Calculated properties

BaPb3 (R-3m) by PET-OMAD-S (machine-learned potential) -> energy of formation -0.41 eV per atom [experiment: formation enthalpy = -42 kcal/mol (298 K)]